First-principles data

trigonal TiCl3 in P31 by r2SCAN+U+rVV10 -> number of 3d electrons per titanium atom in filled states 2.4, centre of gravity of the occupied Ti 3d states with respect to the top of the valence band -2.50 eV, number of 3p electrons per chlorine atom in filled states 5.4, centre of gravity of the occupied Cl 3p states with respect to the top of the valence band -3.18 eV
hexagonal CaMg14Ti in P-6m2 by r²SCAN -> number of 3d electrons per titanium atom in filled states 3.3, Ti 3d-band center vs. EF (occupied states) -0.79 eV
tennantite (Cu12As4S13) by r²SCAN -> number of 3d electrons per copper atom in filled states 9.7, Cu 3d-band center vs. EF (occupied states) -2.06 eV, number of 4s electrons per arsenic atom in filled states 1.8, As 4s-band center vs. EF (occupied states) -10.84 eV, number of 4p electrons per arsenic atom in filled states 2.9, number of 3p electrons per sulfur atom in filled states 4.7
orthorhombic Ru6Ga5Sb in Immm by r²SCAN -> number of 5s electrons per antimony atom in filled states 1.3, Sb 5s-band center vs. EF (occupied states) -11.03 eV, number of 5p electrons per antimony atom in filled states 2.9, Sb 5p-band center vs. EF (occupied states) -5.16 eV
tetragonal DyPt2Si2 in I4/mmm by r²SCAN -> number of 5d electrons per dysprosium atom in filled states 2.2, Dy 5d-band center vs. EF (occupied states) -3.09 eV, number of 5d electrons per platinum atom in filled states 9.0, Pt 5d-band center vs. EF (occupied states) -4.38 eV, number of 3p electrons per silicon atom in filled states 2.9, Si 3p-band center vs. EF (occupied states) -4.50 eV
La2MgIr4Sn3 in P-4m2 by r²SCAN -> number of 5d electrons per lanthanum atom in filled states 2.0, La 5d-band center vs. EF (occupied states) -2.67 eV, number of 4f electrons per lanthanum atom in filled states 0.2, La 4f-band center vs. EF (occupied states) -1.84 eV, number of 5d electrons per iridium atom in filled states 8.2, Ir 5d-band center vs. EF (occupied states) -2.53 eV
monoclinic Zr2Sb in C2/m by r²SCAN -> number of 4d electrons per zirconium atom in filled states 3.2, Zr 4d-band center vs. EF (occupied states) -1.85 eV, number of 5s electrons per antimony atom in filled states 1.4, Sb 5s-band center vs. EF (occupied states) -10.39 eV, number of 5p electrons per antimony atom in filled states 3.6, Sb 5p-band center vs. EF (occupied states) -3.80 eV
tetragonal NbAu2Zn in P4/mmm by r²SCAN -> number of 4d electrons per niobium atom in filled states 4.4, Nb 4d-band center vs. EF (occupied states) -2.26 eV, number of 5d electrons per gold atom in filled states 9.6, Au 5d-band center vs. EF (occupied states) -5.19 eV, number of 3d electrons per zinc atom in filled states 10, Zn 3d-band center vs. EF (occupied states) -7.80 eV
rhombohedral K2PbNp3S8 in R3m by r2SCAN+rVV10 -> number of 3p electrons per potassium atom in filled states 6.0, centre of gravity of the occupied K 3p states with respect to the top of the valence band -13.01 eV, number of 6s electrons per lead atom in filled states 1.9, centre of gravity of the occupied Pb 6s states with respect to the top of the valence band -7.11 eV, number of 6p electrons per lead atom in filled states 1.5, number of 6d electrons per neptunium atom in filled states 2.3
orthorhombic Pt2SnSi in Pmmn by r²SCAN -> number of 5d electrons per platinum atom in filled states 9.0, Pt 5d-band center vs. EF (occupied states) -4.36 eV, number of 5s electrons per tin atom in filled states 1.5, Sn 5s-band center vs. EF (occupied states) -7.73 eV, number of 5p electrons per tin atom in filled states 2.5, Sn 5p-band center vs. EF (occupied states) -4.06 eV
PuCu6Al6 in Immm by r²SCAN -> number of 3p electrons per aluminum atom in filled states 2.3, Al 3p-band center vs. EF (occupied states) -3.74 eV
hexagonal Mo2Co3Ir3 in P-6m2 by r²SCAN -> number of 4d electrons per molybdenum atom in filled states 5.3, Mo 4d-band center vs. EF (occupied states) -3.39 eV, number of 3d electrons per cobalt atom in filled states 7.7, Co 3d-band center vs. EF (occupied states) -2.27 eV, number of 5d electrons per iridium atom in filled states 7.9, Ir 5d-band center vs. EF (occupied states) -3.93 eV
monoclinic KNiOs2O8 in C2/m by r2SCAN+U -> number of 3p electrons per potassium atom in filled states 6.0, K 3p-band center vs. EF (occupied states) -13.52 eV, number of 3d electrons per nickel atom in filled states 8.2, Ni 3d-band center vs. EF (occupied states) -4.11 eV, number of 5d electrons per osmium atom in filled states 5.0, Os 5d-band center vs. EF (occupied states) -6.57 eV
rhombohedral Na4Ce3SnS8 in R-3m by r²SCAN -> number of 3p electrons per sulfur atom in filled states 4.8, S 3p-band center vs. EF (occupied states) -2.56 eV
Y2ScAl in P4/mmm by r²SCAN -> number of 4d electrons per yttrium atom in filled states 2.2, Y 4d-band center vs. EF (occupied states) -1.25 eV, number of 3d electrons per scandium atom in filled states 1.7, Sc 3d-band center vs. EF (occupied states) -0.88 eV, number of 3p electrons per aluminum atom in filled states 2.6, Al 3p-band center vs. EF (occupied states) -1.64 eV
KTlCdBr4 in P21/m by r2SCAN+rVV10 -> number of 3p electrons per potassium atom in filled states 6.0, centre of gravity of the occupied K 3p states with respect to the top of the valence band -12.11 eV, number of 6s electrons per thallium atom in filled states 2.0, centre of gravity of the occupied Tl 6s states with respect to the top of the valence band -3.20 eV, number of 6p electrons per thallium atom in filled states 0.8, number of 4d electrons per cadmium atom in filled states 10